DFT results

optB88-vdW//r2SCAN+rVV10 predicts that the reaction [C6H5N]H* + MoO2Cl2 → [C6H5N]MoO2Cl* + HCl at a full inhibitor layer of aniline (bound by aniline → C6H6N* + H*; 1.7 per nm²), less one molecule per cell, on bare amorphous HfO2 (1.19 nm² cell) (remark: not checked against measurements; one patch of a glass that a learned potential made; the reference layer relaxed to a lower form) has an overall energy change of reaction from isolated reactants to isolated products of -0.72 eV.